## interfacial Ta in the Ir(111)/Ti-TiN(111) coincidence interface (Ti-terminated TiN), solute coverage 1 atom per 1.02 nm², 16:13 coincidence cell, 13.9° rotation, TiN strained 0.8% and 0.8%
DFT-r2SCAN results
remark: not checked against measurements; an idealized interface, with no sites tried inside the TiN; the conductor would break within itself first
free-surface segregation energy from a substitutional site in bulk Ir (negative if bound) (solute on the TiN fracture surface): 4.51 eV

## Ta segregant at the Σ11 (113)[1$\bar{1}$0] STGB in fcc Ir, area per solute atom of 0.86 nm²
DFT-r2SCAN results
remark: not checked against measurements
free-surface segregation energy from a substitutional site in bulk Ir (negative if bound) (solute left where the cleavage finds it): 0.63 eV

## Si at the coincidence interface of Ir(111) with β-Si3N4(0001), one solute atom per 1.60 nm², matched at 25:3 surface cells, rotated by 30°, Si3N4 strained by 3.2% and 3.2%
DFT-r2SCAN results
remark: not checked against measurements; an idealized interface, with no sites tried inside the Si3N4
free-surface segregation energy from a substitutional site in bulk Ir (negative if bound) (solute on the Ir fracture surface): -0.89 eV

## Si at the coincidence interface of Ir(111) with two sheets of graphene, 0.83 nm² per solute atom, 13:16 coincidence of surface unit cells, 13.9° in-plane rotation, strain in graphene of -0.5% and -0.5%
r²SCAN+rVV10 results
remark: not checked against measurements; an idealized interface, with no sites tried inside the graphene
free-surface segregation energy from a substitutional site in bulk Ir (negative if bound) (solute on the graphene fracture surface): 4.63 eV

## phosphorus at the coincidence interface of iridium (111) with silicon-terminated 3C-SiC(111), solute coverage 1 atom per 0.77 nm², 4:3 coincidence cell, 30° rotation, SiC strained 1.9% and 1.9%
DFT-r2SCAN results
remark: not checked against measurements; an idealized interface, with no sites tried inside the SiC; the conductor would break within itself first; includes a transfer of charge that parted faces wouldn't have
free-surface segregation energy from a substitutional site in bulk Ir (negative if bound) (solute on the SiC fracture surface): -3.19 eV

## coherent Ir(111)/Ru(0001) interface doped with S, interfacial solute density of one atom per 0.77 nm², 1:1 surface cells in coincidence at 0°, ruthenium layer strained by 0.5% and 0.5%
DFT-r2SCAN results
remark: not checked against measurements; an idealized interface, with no sites tried inside the Ru; the conductor would break within itself first
free-surface segregation energy from a substitutional site in bulk Ir (negative if bound) (solute on the Ir fracture surface): -5.02 eV

## Al at the coincidence interface of Ir(111) with bcc Ta(110), one solute atom per 0.77 nm², matched at 6:5 surface cells, rotated by 19.5°, Ta strained by 0.8% and -1.3%
DFT-r2SCAN results
remark: not checked against measurements; an idealized interface, with no sites tried inside the Ta; the conductor would break within itself first
free-surface segregation energy from a substitutional site in bulk Ir (negative if bound) (solute on the Ta fracture surface): 1.48 eV

## Cu segregant at the Ta-terminated Ir(111)/WC-type TaN(0001) coincidence interface, solute coverage 1 atom per 1.02 nm², 16:13 coincidence cell, 13.9° rotation, TaN strained 2.7% and 2.7%
DFT-r2SCAN results
remark: not checked against measurements; an idealized interface, with no sites tried inside the TaN; the host has moments that may be an artifact; the conductor would break within itself first
free-surface segregation energy from a substitutional site in bulk Ir (negative if bound) (solute on the Ir fracture surface): -0.42 eV